First-principles data

Calculations on migration of the Al interstitial in β-gallia in C2/m (path: the lowest for long-range travel along one line, charge +3) with r²SCAN (remark: a rival form or path lies close; not checked against measurements) yield a migration barrier at a hydrostatic volume change of -1.5% of 0.747 eV, a migration barrier at a hydrostatic volume change of +1.5% of 0.758 eV, a migration barrier at +2% biaxial strain in the (001) plane of 0.740 eV, a migration barrier at -1% strain under uniaxial stress along [100] of 0.716 eV and a migration barrier at +1% strain under uniaxial stress along [100] of 0.788 eV.
With r²SCAN, we obtain for migration of the B interstitial in diamond (carbon) (path: the lowest for long-range travel, charge -1) (remark: a rival form or path lies close; this method missed its lab check) a migration barrier at a hydrostatic volume change of -1.5% of 4.008 eV, a migration barrier at a hydrostatic volume change of +1.5% of 4.061 eV, a migration barrier at +2% biaxial strain in the (001) plane in the most favourable orientation of 3.884 eV, a migration barrier at -1% strain under uniaxial stress along [110] in the most favourable orientation of 4.017 eV and a migration barrier at +1% strain under uniaxial stress along [110] in the most favourable orientation of 3.987 eV.